formula, case, theory, remark, result
clean Rh(111) surface, "O atom (bonded to Ru, and to 2 Rh of the surface; one of 2 alike) of intact adsorbed RuO4, surface coverage 1.01 nm⁻²", PBEsol ΔSCF on r2SCAN+rVV10 geometries, "its lab check passed, but had no case like this; partly dissociated, with a bond stretched by over 18%; at best metastable, as a reacted form is lower", O 1s core-level binding energy relative to E_F (calibrated against one experimental peak) 529.94 eV
bare monoclinic-phase HfO2 (-111) substrate, "surface O atom (bonded to 2 Hf, and to Hf of the adsorbate; level with the adsorbate-free surface's top heavy atom) beside the adsorbed product of the step HfCp(NMe2)3 → Hf(C5H5)(NMe2)2* + NMe2*, surface coverage 0.76 nm⁻²", PBEsol ΔSCF on r2SCAN+rVV10 geometries, "its lab check passed, but had no case like this; the product may have lower forms", "O 1s core-level binding energy (CLBE, from the surface's pre-adsorption vacuum level, aligned to one measured peak) 535.39 eV; O 1s chemical shift referenced to the substrate's own O 1s line -0.26 eV"